Calculated properties

Task: estimate the DFT (PBEsol) result for monoclinic Nb3WCo2Si4 (C2, No. 5).
Answer: lowest ω_opt(Γ) (< 0 if imaginary) 97.60 cm⁻¹

Q: What does Stillinger-Weber (force field) give for HgZnSSe (P63mc)?
A: The lowest ω_opt(Γ) (< 0 if imaginary) is 40.18 cm⁻¹.

Task: estimate the SevenNet-l3i5+D3(BJ) (machine-learned potential) result for rhombohedral COSe (R3m, No. 160) (+4.5% (10-10) biaxial strain, out-of-plane dimension fixed).
Answer: lowest ω_opt(Γ) (< 0 if imaginary) 41.02 cm⁻¹

Q: What does r2SCAN meta-GGA give for tetragonal Pt4Mn3Fe (I4/mmm, No. 139) (remark: not the ground state)?
A: The lowest ω_opt(Γ) (< 0 if imaginary) is 18.17 cm⁻¹.

Task: estimate the MACE-MPA-0 (machine-learned potential) result for rhombohedral ScAuTe2 (R-3m, No. 166).
Answer: lowest ω_opt(Γ) (< 0 if imaginary) -28.74 cm⁻¹

Task: estimate the DFT (PBEsol) result for rhombohedral ZnInPTe (R3m, No. 160).
Answer: lowest ω_opt(Γ) (< 0 if imaginary) 46.02 cm⁻¹

Task: estimate the DFT (PBEsol) result for cubic Ca8Rh (Fm-3m, No. 225).
Answer: lowest ω_opt(Γ) (< 0 if imaginary) 62.59 cm⁻¹

Task: estimate the DFT (PBEsol) result for cubic Y3Tl (Pm-3m, No. 221) (-1.5% (111) biaxial strain).
Answer: lowest ω_opt(Γ) (< 0 if imaginary) 85.20 cm⁻¹

Q: What does MACE-MPA-0 (machine-learned potential) give for monoclinic SnGeSSe (P2/m, No. 10)?
A: The lowest ω_opt(Γ) (< 0 if imaginary) is -101.0 cm⁻¹.

Task: estimate the DFT (PBEsol) result for monoclinic Tl3Bi3Te5Se (Cm, No. 8).
Answer: lowest ω_opt(Γ) (< 0 if imaginary) 30.76 cm⁻¹

Task: estimate the HSE06 hybrid DFT result for tetragonal Cu2NiSn (P4/mmm, No. 123).
Answer: lowest ω_opt(Γ) (< 0 if imaginary) 119.4 cm⁻¹

Q: What does PET-OMAD-S (machine-learned potential) give for hexagonal Nb4HgC2As (P-6m2, No. 187)?
A: The lowest ω_opt(Γ) (< 0 if imaginary) is 63.97 cm⁻¹.

Task: estimate the r2SCAN meta-GGA result for alpha-Mg2V2O7 (P21/c) (-3% uniaxial strain along [010], other dimensions held).
Answer: lowest ω_opt(Γ) (< 0 if imaginary) 113.9 cm⁻¹

Q: What does DFT (PBEsol) give for monoclinic Ge3Si (P21/m, No. 11) (-2% (001) biaxial strain)?
A: The lowest ω_opt(Γ) (< 0 if imaginary) is 41.50 cm⁻¹.

Q: What does r²SCAN+rVV10 give for tetragonal Au2WS4 (I-42m, No. 121)?
A: The lowest ω_opt(Γ) (< 0 if imaginary) is 34.75 cm⁻¹.

Task: estimate the DFT (PBEsol) result for orthorhombic TaNbAs2 (Imm2, No. 44).
Answer: lowest ω_opt(Γ) (< 0 if imaginary) 133.9 cm⁻¹

Task: estimate the DFT (PBEsol) result for La3Au3Bi2AsH3 (R3).
Answer: lowest ω_opt(Γ) (< 0 if imaginary) 42.04 cm⁻¹

Q: What does PET-MAD-S 1.6 (machine-learned potential) give for tetragonal LaAgIn5 (P4/mmm, No. 123)?
A: The lowest ω_opt(Γ) (< 0 if imaginary) is 49.61 cm⁻¹.

Q: What does EAM (force field) give for TiCo6Al5 (Cmmm)?
A: The lowest ω_opt(Γ) (< 0 if imaginary) is -33.05 cm⁻¹.

Q: What does HSE06 hybrid DFT give for tetragonal EuAgAl3 (I4mm, No. 107)?
A: The lowest ω_opt(Γ) (< 0 if imaginary) is 88.13 cm⁻¹.

Task: estimate the DFT (PBEsol) result for Ta5Bi (Cmmm).
Answer: lowest ω_opt(Γ) (< 0 if imaginary) 55.73 cm⁻¹

Task: estimate the DFT (PBEsol) result for cubic Mg2Ni (Fm-3m, No. 225).
Answer: lowest ω_opt(Γ) (< 0 if imaginary) 214.2 cm⁻¹

Task: estimate the MACE-MPA-0 (machine-learned potential) result for monoclinic InAlGe2O7 (C2/m, No. 12).
Answer: lowest ω_opt(Γ) (< 0 if imaginary) 35.17 cm⁻¹

Q: What does PET-OMat-S (machine-learned potential) give for monoclinic Y3Zn4Al2 (C2/m, No. 12)?
A: The lowest ω_opt(Γ) (< 0 if imaginary) is 46.09 cm⁻¹.

Q: What does PET-OMAD-S+D3(BJ) (machine-learned potential) give for triclinic C10H10AuN2Se8 (P-1, No. 2)?
A: The lowest ω_opt(Γ) (< 0 if imaginary) is 20.58 cm⁻¹.

Task: estimate the DFT (PBEsol) result for rhombohedral Cd2SbCl (R3m, No. 160).
Answer: lowest ω_opt(Γ) (< 0 if imaginary) 16.80 cm⁻¹

Task: estimate the DFT (PBEsol) result for tetragonal Ca2NbO4 (I4/mmm, No. 139).
Answer: lowest ω_opt(Γ) (< 0 if imaginary) -64.32 cm⁻¹

Task: estimate the DFT (PBEsol) result for cubic cesium hexabromohafnate (in the Cs2PoBr6 lattice).
Answer: lowest ω_opt(Γ) (< 0 if imaginary) 26.52 cm⁻¹, average electronic part of the relative permittivity 3.343, orientationally averaged refractive index in the long-wavelength limit 1.828 and linear birefringence (e-ray index minus o-ray index) 0.000

Task: estimate the r²SCAN+rVV10 result for tetragonal CoNi2Zn (P4/mmm, No. 123) (remark: doubtful: it relaxed to a cell whose proportions differ from the given one's by over 8%).
Answer: lowest ω_opt(Γ) (< 0 if imaginary) 175.4 cm⁻¹

Task: estimate the Stillinger-Weber (force field) result for monoclinic Hg3Zn3Se4Te2 (Cm, No. 8).
Answer: lowest ω_opt(Γ) (< 0 if imaginary) 48.99 cm⁻¹

Q: What does PET-OMat-S+D3(BJ) (machine-learned potential) give for orthorhombic C5H5BrClN (Pca21, No. 29)?
A: The lowest ω_opt(Γ) (< 0 if imaginary) is 16.48 cm⁻¹.

Task: estimate the PET-OMat-S (machine-learned potential) result for tetragonal V4Co5P5 (I-4, No. 82).
Answer: lowest ω_opt(Γ) (< 0 if imaginary) 154.2 cm⁻¹